HSE06 ΔSCF on r2SCAN+rVV10 geometries gives a surface O atom (bonded to H and Si, and to Al of the adsorbate; 0.1 Å below the adsorbate-free surface's top heavy atom) beside the adsorbed product of the step O-H* + AlMe2(OiPr) → O-AlMe(OiPr)* + CH4 on α-cristobalite SiO2(101) with 4.9 single silanols per nm² (coverage 0.61 per nm²) (remark: its lab check passed, but had no case like this; the product may have lower forms) an O 1s BE (vs. E_vac of the adsorbate-free surface, one-point calibration to experiment) of 539.98 eV and an O 1s CLS relative to the substrate component of 2.03 eV.